With rSCAN, we obtain for a neutral Nb-on-In antisite in Nb6AlIn (space group Pm-3) (32-atom cell, from the pure elements) (remark: doubtful: it includes the strain energy of another functional's geometry) an E_form of -0.20 eV.
With PET-MAD-S 1.6 (machine-learned potential), we obtain for a neutral Si-on-Sn antisite in SnSi3Ge4 (space group Pmm2) (32-atom cell, from the pure elements) an E_form of -0.14 eV.
Calculations on a neutral vacancy on the O sublattice (VO) (site 6 of 6) in monoclinic TaNbO₅ (space group P2/m) (28-atom host supercell, chemical potentials taken from the elemental phases) with SevenNet-0 (machine-learned potential) yield an E_form of 4.54 eV.
Calculations on a neutral vacancy on the N sublattice (VN) (site 4 of 6) in triclinic Y₂Ga₂AlInN₆ (space group P1) (36-atom host supercell, chemical potentials taken from the elemental phases) with r²SCAN (remark: doubtful: it includes the strain energy of another functional's geometry) yield an E_form of 3.32 eV.